First-principles data

crystal; system; functional; remark; initial-state part of the N 1s shift (relative to the substrate's own line) [eV]
clean TiN(100) surface; "surface N atom (bonded to 5 Ti, and to Mo of the adsorbate; 0.1 Å above the adsorbate-free surface's top heavy atom) beside intact adsorbed MoCl5, θ = 0.86 nm⁻²"; r2SCAN ΔSCF on r2SCAN+rVV10 geometries; "its lab check passed, but had no case like this; may be in another magnetic state"; 0.37